{"compound": "Pt3CuGe6", "space_group": "R-3m", "system": "+3% uniaxial strain along [0001]", "method": "mBEEF", "near-Fermi-level density of states (DOS, window half-width ≈ 0.2 eV) [states/eV per atom]": 0.344}
{"compound": "cubic VO2", "space_group": "Fm-3m", "method": "vdW-DF2", "near-Fermi-level density of states (DOS, window half-width ≈ 0.2 eV) [states/eV per atom]": 0.786, "mean Fermi velocity ⟨v_F⟩ [10⁵ m/s]": 1.225, "DOS spin polarization near E_F [%]": 99.98, "VRH shear modulus G [GPa]": 96.86, "Young's modulus (Voigt–Reuss–Hill average) [GPa]": 255.4, "C11 [GPa]": 517.6}